Q: What does DFT-PBEsol give for CaCu5As4 in P-3m1?
A: The calculated band-gap energy is 0.00 eV.

Q: What does DFT-r2SCAN give for HfRu3N4 in C2/m?
A: The mean density of states in a window of roughly ±0.2 eV centred on EF is 0.593 states/eV per atom.